Computed values

| crystal | space group | case | method | remark | result |
|---|---|---|---|---|---|
| Mn2Pd3 | I4/mmm | (101) surface, 9.0 Å film | DFT (PBEsol) | not the ground state | magnetic moment 1.84 μB per atom |
| FeZr2Sc | Pnma | (110)-oriented surface, film 7.7 angstroms in thickness | HSE03 | doubtful: it includes the strain energy of another functional's geometry | γ_surf 1.74 J/m^2 |
| Zn4RuLa2 | P4/nmm | (100)-oriented surface, film 7.1 angstroms in thickness | DFT (PBEsol) | - | electron work function 3.78 eV |
| OsSbTe | P21/c | - | mTASK | - | theoretical band gap E_g 1.05 eV |